| formula | space group | case | expt. | theory | result |
|---|---|---|---|---|---|
| Hg24Pb17Se11 | Amm2 | - | - | r²SCAN | mass per unit volume 10.39 g/cm3; energy above the convex hull of competing phases 23 meV per atom; cohesive energy per atom 1.93 eV atom⁻¹; electronic density of states at the Fermi level N(E_F) 0.28 per eV per atom |
| potassium cadmium arsenide K₄Cd₆As₅ | I4/mmm | wavelength: 1550, thickness: 10 | - | r2SCAN, for the best-conducting or the mean polarisation | ħω_p of the lowest plasmon (most conductive polarisation or polarisation average) 0.88 eV |
| Mg-Ni-Pt-Sn compound Mg₃NiPt₂Sn₃ | Imm2 | - | - | r²SCAN | formation energy -0.57 eV atom⁻¹ |
| Sc-Ta-Ru compound ScTaRu₂ | Fm3̄m | - | - | GGA-PBEsol | total magnetic moment per atom 0.00 μB per atom |
| calcium lead palladium oxide CaPb₂PdO₆ | Cmmm | - | - | r²SCAN | total magnetic moment per atom 0.00 μB per atom |
| Cs-Hg-Pb-Bi compound Cs₂Hg₃PbBi₄ | P4mm | - | - | r2SCAN+rVV10 | solar absorptance of a flat surface 44 %; localised surface plasmon Q factor (−ε_1/ε_2) for 633 nm light 0.00; spectral reflectance at 633 nm 45 %; daylight transmittance at a film thickness of 10 nm 40 %; variation of reflectance R with polarisation at 633 nm 1 points; plasma frequency anisotropy ω_p,mid/ω_p,max along the principal axes 1 |
| AgAsS2 | R-3 | - | density 4.7 g/cm³ (trechmannite) | r2SCAN+rVV10 | mass per unit volume 4.82 g/cm3; energy above the convex hull of competing phases -15 meV per atom; cohesive energy per atom 3.27 eV atom⁻¹ |
| Hf2TaO2N3 | Cmcm | - | - | r²SCAN | mass per unit volume 9.43 g/cm3; cohesive energy per atom 7.50 eV atom⁻¹ |